Calculated properties

We ran r²SCAN+rVV10 on the ligand transfer F* + SiCl4 → Cl* + SiFCl3, which hands Cl to a top Al atom (originally bonded to 2 O and 2 F) on amorphous Al2O3 with 7.2 F per nm² (1.11 nm² cell) (remark: not checked against measurements; one patch of a glass that a learned potential made; the surface is metastable, as it has a lower form) and found that its adsorption energy of the unreacted molecule (negative = exothermic) is -0.53 eV, its overall reaction energy, separated reactants to separated products is -0.31 eV, its ΔE from separated reactants to adsorbed products, prior to desorption is -0.66 eV and its product desorption energy is 0.35 eV.

When the etch step (*O)3SiCl + HCl(g) → (*O)2SiCl2 + *OH (HCl breaking the Si-O back bond) on α-cristobalite SiO2(101) surface with 4.9 single silanols/nm² (simulation box with 1.63 nm² in-plane area) is calculated with RPBE//r²SCAN+rVV10 (remark: not checked against measurements), the adsorption energy of the pre-reaction complex (negative if exothermic) is -0.07 eV, the relative energy of the product (separated reactants = 0) is 1.32 eV and the reaction energy E_rxn of product formation at the best site located, referenced to infinitely separated reactants is 0.57 eV.